Simulation summary

DFT-PBE run on intermetallic MnFe4Pd2Ni3 (P4mm), +1.5% uniaxial strain parallel to [100] finished: net magnetization = 1.8 Bohr magnetons per atom
DFT-PBEsol run on Ta3SiC4 (P-43m), under +2.25% shear between [001] and [110] finished: average nearest-neighbor distance = 1.974 Å, distance from tantalum to the closest atom in its first coordination shell = 2.075 Å, longest Ta bond length in the first coordination shell = 2.089 Å